Simulation summary

The Ga_Zr–Si_Zr center in baddeleyite (ZrO₂) (charge 0, spin 1/2, about C1 symmetry, nucleus: O with 1 O at 2.13 Å and 3 Zr at 2.16 to 2.22 Å, with the most spin) was studied in HSE06 hybrid DFT (remark: a lower, rearranged state exists), where its oxygen-17 hyperfine interaction tensor eigenvalue closest to zero equals 7.22 MHz, its ¹⁷O principal hyperfine coupling constant (middle by magnitude) equals 8.39 MHz, its ¹⁷O HFC principal value A_ii (greatest in magnitude) equals -268 MHz and its core-polarisation term of the isotropic ¹⁷O HFCC equals 79.4 MHz.
The N_O–Naᵢ center in low quartz (SiO₂) (charge -1, spin 1/2, about C1 symmetry, nucleus: O with 2 Si at 1.63 Å, 4.08 Å from the atom with the most spin) was studied in HSE06 hybrid DFT (remark: this charge is never the stable one), where its oxygen-17 hyperfine interaction tensor eigenvalue closest to zero equals -10.3 MHz, its ¹⁷O principal hyperfine coupling constant (middle by magnitude) equals -10.3 MHz, its ¹⁷O HFC principal value A_ii (greatest in magnitude) equals -12.7 MHz and its core-polarisation term of the isotropic ¹⁷O HFCC equals 0.28 MHz.
Within HSE06 hybrid DFT, the Si_Hf–V_O center in orthorhombic hafnium oxide (HfO₂) (space group Pca2₁, orthorhombic) (charge -3, spin 1/2, on the O site with 3 Hf at a mean 2.10 Å, about C1 symmetry, nucleus: O with 3 Hf at 2.04 to 2.10 Å, 2.89 Å from the atom with the most spin) (remark: the electron may be partly the host's own) is found to have an oxygen-17 hyperfine interaction tensor eigenvalue closest to zero of -3.03 MHz, a ¹⁷O principal hyperfine coupling constant (middle by magnitude) of -3.37 MHz, a ¹⁷O HFC principal value A_ii (greatest in magnitude) of -14.8 MHz and a core-polarisation term of the isotropic ¹⁷O HFCC of 2.49 MHz.
Within HSE06 hybrid DFT, Nb on Ga's site in β-Ga2O3 (space group C2/m) (charge +1, spin 1/2, on the Ga site with 6 O at a mean 2.00 Å, about Cs symmetry, nucleus: O with 2 Ga at 1.88 Å and 1 Nb at 1.97 Å, 1.97 Å from the atom with the most spin) is found to have an oxygen-17 hyperfine interaction tensor eigenvalue closest to zero of 0.92 MHz, a ¹⁷O principal hyperfine coupling constant (middle by magnitude) of 2.65 MHz, a ¹⁷O HFC principal value A_ii (greatest in magnitude) of 5.20 MHz and a core-polarisation term of the isotropic ¹⁷O HFCC of -1.94 MHz.
Within HSE06 hybrid DFT, the point defect Ru_Al in corundum (Al₂O₃) (charge 0, spin 1/2, about C3 symmetry, nucleus: O with 3 Al at 1.85 to 2.02 Å and 1 Ru at 2.03 Å, 2.03 Å from the atom with the most spin, mean of 3 alike) is found to have an oxygen-17 hyperfine interaction tensor eigenvalue closest to zero of 2.55 MHz, a ¹⁷O principal hyperfine coupling constant (middle by magnitude) of 3.92 MHz, a ¹⁷O HFC principal value A_ii (greatest in magnitude) of -8.78 MHz and a core-polarisation term of the isotropic ¹⁷O HFCC of 1.79 MHz.